Simulation summary

Crystal, Space group, Case, Theory, Result
WAlSi, I4mm, -, r²SCAN, calculated energy band gap 0.00 eV
Ba2CdZnO2Se2, "P3m1, #156", -, r²SCAN, formation energy relative to the convex hull 24 meV/atom; cohesive energy (E_coh) 4.09 eV per atom; density 5.49 g/cm^3
HfZrSi2O8, I-4m2, -, r²SCAN shifted to the HSE06 gap, n_⊥c (λ = 589 nm) 1.88; refractive index n in the crystallographic c direction at λ = 589 nm 1.94
CuMgV2O7, "P2/c, #13", -, r²SCAN+U, per-atom electron population of the occupied Cu(3d) states 9.1; band center ε_3d − E_VBM of occupied Cu states -3.00 eV; per-atom electron population of the occupied V(3d) states 2.9; band center ε_3d − E_VBM of occupied V states -3.26 eV; per-atom electron population of the occupied O(2p) states 4.9; band center ε_2p − E_VBM of occupied O states -2.29 eV
Ce2Pt3ZnSi4, P-4m2, -, HSE, calculated energy band gap 0.00 eV
K2SrCeTe4, "P2/m, #10", -, HSE, calculated energy band gap 1.15 eV
BiFeO3, "R3m, #160", -, r²SCAN+U, elastic modulus c11 209 GPa; elastic modulus c12 92.1 GPa; elastic modulus c13 43.2 GPa; elastic modulus c33 168 GPa; elastic modulus c44 19.4 GPa; elastic modulus c14 -21.6 GPa
EuSn, "Cmcm, #63", -, r²SCAN, ε_1 at 633 nm 10; dielectric loss factor ε″ at 633 nm wavelength 12
ZnTiF6, Fm-3m, -, r²SCAN, band gap pressure coefficient -32.2 meV/GPa; calculated dE_g/d ln V 3.09 eV; calculated derivative of the smallest direct gap with respect to ln V 3.10 eV; inverse volume compressibility 96.0 GPa
CoTiF6, "R-3, #148", -, HSE, calculated energy band gap 3.94 eV
C13H13ClO5, "C2, #5", -, r²SCAN+rVV10, effective mass of electrons 34.00 m_0
CsCmO2, "P63/mmc, #194", -, r²SCAN, M_tot 0.00 μB per formula unit
BaCaGe, "P4/nmm, #129", -, r²SCAN, elastic modulus c11 62.1 GPa; elastic modulus c12 5.5 GPa; elastic modulus c13 23.2 GPa; elastic modulus c33 57.2 GPa; elastic modulus c44 12.2 GPa; elastic modulus c66 23.9 GPa
Mg2TaPd3Sb3, "Cc, #9", -, HSE, calculated energy band gap 0.60 eV
Na3CrO4, "P21, #4", -, r²SCAN+U shifted to the HSE06 gap, n(0) 1.70; ε_inf 2.91; refractive index at a wavelength of 589 nm 1.76; static electronic birefringence 0.018; birefringence at a wavelength of 589 nm 0.032; photon energy at which the direct absorption coefficient reaches 1 μm⁻¹ 2.55 eV
U3Co2Ge7, Cmmm, -, r²SCAN, per-atom electron population of the occupied Ge(4s) states 1.3; centre of gravity of the occupied Ge 4s states with respect to the Fermi energy -8.81 eV; per-atom electron population of the occupied Ge(4p) states 2.5; centre of gravity of the occupied Ge 4p states with respect to the Fermi energy -3.39 eV
Sr2SnSb2, "P4/mbm, #127", -, r²SCAN+rVV10, CIELAB lightness L* 71; a* value -3; yellowness (b*) 4; C*_ab 5
ScTiIrO6, "P-31c, #163", -, r²SCAN, density 6.30 g/cm^3
Ru2CrAl, P4/mmm, -, r²SCAN, mean atoms-in-molecules (AIM) basin volume for Ru 19.0 Å³; mean atoms-in-molecules (AIM) basin volume for Cr 9.4 Å³; mean atoms-in-molecules (AIM) basin volume for Al 5.0 Å³
Ce3TiSb5, P63/mcm, -, r²SCAN+rVV10, mean atoms-in-molecules (AIM) charge on Ce 1.43 e; mean atoms-in-molecules (AIM) charge on Ti 1.24 e; mean atoms-in-molecules (AIM) charge on Sb -1.11 e
Mg2Ru3Ga5, "C2/c, #15", 99Ru Mössbauer parameters, r²SCAN, average isomer shift relative to Ru metal -0.53 mm/s
Zn2Mn(PO4)2, "P-1, #2", -, r²SCAN+U, average volume per atom 11.4 A^3/atom
NiRuP, "F-43m, #216", -, r²SCAN, imaginary dielectric function ε_2 (interband only) at 3 eV 9.6; imaginary dielectric function ε_2 (interband only) at 5 eV 12
RbAg2AsS4, I-42m, -, r²SCAN+rVV10, effective mass of electrons 0.27 m_0
La2AlGe3, Imm2, -, r²SCAN, average volume per atom 23.9 A^3/atom
VNi5In, "P4/mmm, #123", -, r²SCAN, K_0 162 GPa
Y6Ag5Au, "Cmmm, #65", -, r²SCAN, reflectivity (450 nm) 33 %; reflectivity (550 nm) 39 %; reflectivity (633 nm) 52 %; reflectivity (650 nm) 55 %
VPd6Bi, P4/mmm, -, r²SCAN, calculated energy gap including spin-orbit interaction 0.00 eV
MgHfZr2, "P4/mmm, #123", -, r²SCAN, imaginary dielectric function ε_2 (interband only) at 0.5 eV 43; imaginary dielectric function ε_2 (interband only) at 0.75 eV 39; imaginary dielectric function ε_2 (interband only) at 1 eV 44; imaginary dielectric function ε_2 (interband only) at 1.25 eV 36; imaginary dielectric function ε_2 (interband only) at 1.5 eV 36; imaginary dielectric function ε_2 (interband only) at 2 eV 22
Ca2Pd6As3, P-62m, -, r²SCAN, K_0 107 GPa
Tl3YPu2Se6, "C2/m, #12", -, r²SCAN+rVV10 shifted to the HSE06 gap, "refractive index at 589 nm nearly normal to the ab plane 2.83; n (E ∥ b, λ = 589 nm) 3.00; RI at 589 nm (vibration direction 9° from a) 3.02"
Ir2CuInB, "P4/mmm, #123", -, r²SCAN, D(E_F) with spin-orbit interaction 0.20 per eV per atom